RuTe2(100) (Pa-3) covered by SiC2N4(100) (Pn-3m) / r2SCAN+rVV10 with HSE06 band edges / VBO (SiC2N4 relative to RuTe2) -0.45 eV / CBO (SiC2N4 relative to RuTe2) 4.41 eV
GaSb(100) (F-43m) covered by BaZnOS(010) (Cmcm) / r2SCAN+rVV10 with HSE06 band edges / VBO (BaZnOS relative to GaSb) -2.69 eV / CBO (BaZnOS relative to GaSb) 0.07 eV
ScF3(110) (Pm-3m) covered by RbHgF3(110) (Pm-3m) / r2SCAN+rVV10 with HSE06 band edges / VBO (RbHgF3 relative to ScF3) 3.01 eV / CBO (RbHgF3 relative to ScF3) -3.56 eV
GaPO4(0001) (P3121) covered by CdTe(111)B (F-43m) / r2SCAN+rVV10 with HSE06 band edges / VBO (CdTe relative to GaPO4) 3.85 eV / CBO (CdTe relative to GaPO4) -1.58 eV
K2S3(110) (Cmc21) covered by TmNiSb(110) (F-43m) / r2SCAN+rVV10 with HSE06 band edges (remark: 4f levels left out) / VBO (TmNiSb relative to K2S3) 0.69 eV / CBO (TmNiSb relative to K2S3) -1.29 eV
F-43m ZnSe(110) on F-43m InP(110) / r2SCAN+rVV10 with dielectric-dependent hybrid r2SCAN band edges / VBO (ZnSe relative to InP) -0.62 eV
InTaO4(110) (P2/c) covered by PbSe(110) (Fm-3m) / r2SCAN+rVV10 with HSE06 band edges / VBO (PbSe relative to InTaO4) 3.34 eV
YCuO2(11-22) (P63/mmc) covered by RuSe2(100) (Pa-3) / r2SCAN+rVV10 with HSE06 band edges / VBO (RuSe2 relative to YCuO2) 0.39 eV / CBO (RuSe2 relative to YCuO2) -2.31 eV
MoS2(0001) (P63/mmc) covered by BN(0001) (P63/mmc) / r2SCAN+rVV10 with HSE06 band edges / VBO (BN relative to MoS2) -0.55 eV / CBO (BN relative to MoS2) 3.52 eV
SrHfO3(010) (Pnma) covered by Ba3TiS5(001) (I4/mcm) / r2SCAN+rVV10 with HSE06 band edges / VBO (Ba3TiS5 relative to SrHfO3) 3.30 eV / CBO (Ba3TiS5 relative to SrHfO3) -0.23 eV
La2Si2O7(001) (P21/c) covered by GeS(100) (Pnma) / r2SCAN+rVV10 with HSE06 band edges / VBO (GeS relative to La2Si2O7) 2.75 eV / CBO (GeS relative to La2Si2O7) -2.51 eV
Pnma BaSi2O5(100) on Fm-3m BaO(100) / r2SCAN+rVV10 with HSE06 band edges / VBO (BaSi2O5 relative to BaO) -2.22 eV / CBO (BaSi2O5 relative to BaO) 1.24 eV
F-43m GaP(100) on P42/nmc Zn3P2(001) / r2SCAN+rVV10 with HSE06 band edges / VBO (GaP relative to Zn3P2) -0.61 eV / CBO (GaP relative to Zn3P2) 0.43 eV
Ca2Ge(100) (Pnma) covered by ThNiSn(100) (F-43m) / r2SCAN+rVV10 with HSE06 band edges / VBO (ThNiSn relative to Ca2Ge) -0.01 eV / CBO (ThNiSn relative to Ca2Ge) -0.47 eV
GeS(001) (Pnma) covered by Y3TaO7(100) (C2221) / r2SCAN+rVV10 with HSE06 band edges / VBO (Y3TaO7 relative to GeS) -3.13 eV / CBO (Y3TaO7 relative to GeS) 0.25 eV
GeS(100) (Pnma) covered by Ta2O5(100) (C2/c) / r2SCAN+rVV10 with HSE06 band edges / VBO (Ta2O5 relative to GeS) -3.55 eV / CBO (Ta2O5 relative to GeS) -0.55 eV
CuGaS2(110) (I-42d) covered by ZnGeP2(110) (I-42d) / HSE06 hybrid DFT (remark: not checked against measurements) / VBO (ZnGeP2 relative to CuGaS2) 0.31 eV / CBO (ZnGeP2 relative to CuGaS2) -0.01 eV
AgAlTe2(110) (I-42d) covered by AgGaTe2(110) (I-42d), fit 4 / r2SCAN+rVV10 with HSE06 band edges (remark: this method missed its lab check) / VBO (AgGaTe2 relative to AgAlTe2) 0.24 eV / CBO (AgGaTe2 relative to AgAlTe2) -0.66 eV
RbCaF3(110) (Pm-3m) covered by AlInP2(112) (P-4m2) [zincblende (110)] / r2SCAN+rVV10 with HSE06 band edges / VBO (AlInP2 relative to RbCaF3) 4.90 eV / CBO (AlInP2 relative to RbCaF3) -1.63 eV
VFeSb(110) (F-43m) covered by Lu2Sn2O7(110) (Fd-3m) / r2SCAN+rVV10 with HSE06 band edges / VBO (Lu2Sn2O7 relative to VFeSb) -1.74 eV / CBO (Lu2Sn2O7 relative to VFeSb) 1.27 eV
CaMg2Sb2(10-11) (P-3m1) covered by CaCN2(01-12) (R-3m) / r2SCAN+rVV10 with HSE06 band edges / VBO (CaCN2 relative to CaMg2Sb2) -2.70 eV / CBO (CaCN2 relative to CaMg2Sb2) 0.98 eV
Ga2Te5(101) (I4/m) covered by AgInO2(01-12) (R-3m) / r2SCAN+rVV10 with HSE06 band edges / VBO (AgInO2 relative to Ga2Te5) -1.20 eV / CBO (AgInO2 relative to Ga2Te5) -1.08 eV
GeSe(100) (Pnma) covered by Li2AgSb(110) (F-43m) / r2SCAN+rVV10 with HSE06 band edges / VBO (Li2AgSb relative to GeSe) 1.28 eV / CBO (Li2AgSb relative to GeSe) 0.61 eV
Ca2PI(0001) (R-3m) covered by Sr4P2O(101) (I4/mmm) / r2SCAN+rVV10 with HSE06 band edges / VBO (Sr4P2O relative to Ca2PI) 1.39 eV / CBO (Sr4P2O relative to Ca2PI) 0.97 eV